hybrid DFT (HSE06) predicts that Tl₂Al₂Se₃S in Pm has a strong-absorption onset (α = 10 μm⁻¹) of 3.565 eV, a spectral reflectance at 589 nm of 20.30 %, an index of refraction at 589 nm of 2.640, an optical constant k at λ = 589 nm of 0.000 and an optical constant k at λ = 193 nm of 1.917. Measurements on PbS (Fm-3m) at ambient pressure find a refractive index of 4.1. r2SCAN+rVV10 predicts that PbS in Cmcm (at 2 GPa) has a strong-absorption onset (α = 10 μm⁻¹) of 1.986 eV, a spectral reflectance at 589 nm of 43.49 %, an index of refraction at 589 nm of 4.760, an index of refraction at 193 nm of 1.239 and an optical constant k at λ = 193 nm of 2.053. B1WC gives SrAsH in R3m a strong-absorption onset (α = 10 μm⁻¹) of 2.671 eV, a spectral reflectance at 589 nm of 22.00 %, an index of refraction at 589 nm of 2.767, an optical constant k at λ = 589 nm of 0.000, an index of refraction at 193 nm of 2.366 and an optical constant k at λ = 193 nm of 1.483. r2SCAN+D3(BJ) gives ordered In₀.₂₅Al₀.₇₅Se in P6₃mc a strong-absorption onset (α = 10 μm⁻¹) of 3.025 eV, a spectral reflectance at 589 nm of 23.47 %, an index of refraction at 589 nm of 2.879, an optical constant k at λ = 589 nm of 0.006, an index of refraction at 193 nm of 1.905 and an optical constant k at λ = 193 nm of 2.475. SCAN predicts that TlNbF8 in Amm2 has a strong-absorption onset (α = 10 μm⁻¹) of 4.409 eV, a spectral reflectance at 589 nm of 7.775 %, an index of refraction at 589 nm of 1.773, an optical constant k at λ = 589 nm of 0.000, an index of refraction at 193 nm of 1.935 and an optical constant k at λ = 193 nm of 0.606. DFT-PBEsol predicts that MgGa₂HfN₄ in P2/m has a strong-absorption onset (α = 10 μm⁻¹) of 3.099 eV, a spectral reflectance at 589 nm of 26.98 %, an index of refraction at 589 nm of 3.160, an optical constant k at λ = 589 nm of 0.065, an index of refraction at 193 nm of 2.538 and an optical constant k at λ = 193 nm of 1.742. DFT (r2SCAN) gives La7YO12 in Pm (at 12 GPa) a strong-absorption onset (α = 10 μm⁻¹) of 4.532 eV, a spectral reflectance at 589 nm of 14.93 %, an index of refraction at 589 nm of 2.259, an optical constant k at λ = 589 nm of 0.000, an index of refraction at 193 nm of 2.735 and an optical constant k at λ = 193 nm of 0.997. HLE17 predicts that Sr₂Ca₂AsBiO in I4mm has a strong-absorption onset (α = 10 μm⁻¹) of 2.272 eV, a spectral reflectance at 589 nm of 29.29 %, an index of refraction at 589 nm of 3.339, an optical constant k at λ = 589 nm of 0.248, an index of refraction at 193 nm of 1.058 and an optical constant k at λ = 193 nm of 1.777. SOGGA11-X gives Cu2ZnSiSe4 in Pmn21 a strong-absorption onset (α = 10 μm⁻¹) of 4.567 eV, a spectral reflectance at 589 nm of 17.50 %, an index of refraction at 589 nm of 2.438, an optical constant k at λ = 589 nm of 0.000, an index of refraction at 193 nm of 3.051 and an optical constant k at λ = 193 nm of 1.526. revPBE0 predicts that AuCl₃ in P2₁/c has a strong-absorption onset (α = 10 μm⁻¹) of 3.523 eV, a spectral reflectance at 589 nm of 13.89 %, an index of refraction at 589 nm of 2.188, an optical constant k at λ = 589 nm of 0.000, an index of refraction at 193 nm of 1.555 and an optical constant k at λ = 193 nm of 1.276. r2SCAN+D3(BJ) gives CaAsO3 in R-3 a strong-absorption onset (α = 10 μm⁻¹) of 2.438 eV, a spectral reflectance at 589 nm of 22.34 %, an index of refraction at 589 nm of 2.792, an optical constant k at λ = 589 nm of 0.002, an index of refraction at 193 nm of 2.377 and an optical constant k at λ = 193 nm of 0.613. DFT (r2SCAN) predicts that LaSeH in P6̄m2 has a strong-absorption onset (α = 10 μm⁻¹) of 3.289 eV, a spectral reflectance at 589 nm of 24.05 %, an index of refraction at 589 nm of 2.924, an optical constant k at λ = 589 nm of 0.000, an index of refraction at 193 nm of 2.323 and an optical constant k at λ = 193 nm of 2.457. DFT (r2SCAN) predicts that Ag₃NbSe₃Te in R3m has a strong-absorption onset (α = 10 μm⁻¹) of 2.146 eV, a spectral reflectance at 589 nm of 30.85 %, an index of refraction at 589 nm of 3.453, an optical constant k at λ = 589 nm of 0.378, an index of refraction at 193 nm of 1.786 and an optical constant k at λ = 193 nm of 1.171. hybrid DFT (HSE06) predicts that SrSbAsO₆ in P3̄1m has a strong-absorption onset (α = 10 μm⁻¹) of 5.514 eV, a spectral reflectance at 589 nm of 8.079 %, an index of refraction at 589 nm of 1.794, an optical constant k at λ = 589 nm of 0.000, an index of refraction at 193 nm of 2.075 and an optical constant k at λ = 193 nm of 0.390. hybrid DFT (HSE06) gives CsClF₆ in R3̄ a strong-absorption onset (α = 10 μm⁻¹) of 4.671 eV, a spectral reflectance at 589 nm of 6.724 %, an index of refraction at 589 nm of 1.700 and an optical constant k at λ = 589 nm of 0.000. As measured, MoSe2 (2H, P63/mmc) has a refractive index of 3.26 (at 400 nm, Kramers-Kronig reflectivity). DFT-PBEsol predicts that MoSe₂ in P6̄m2 has a strong-absorption onset (α = 10 μm⁻¹) of 1.933 eV, a spectral reflectance at 589 nm of 42.22 %, an index of refraction at 589 nm of 4.573, an optical constant k at λ = 589 nm of 0.773, an index of refraction at 193 nm of 1.117 and an optical constant k at λ = 193 nm of 2.071.